formula  case  theory  remark  separation of cation layers 7 and 8 (layer 1 at the face with the higher vacuum level) [angstrom]
a free-standing (110) film of 8 cation layers cut from monoclinic (P21/c) Hf0.5Zr0.5O2  Hf and Zr in alternate planes, with 3 HF taken up on each face per 38 Å² cell  r²SCAN+rVV10  not checked against measurements; sensitive to the arrangement of H  1.575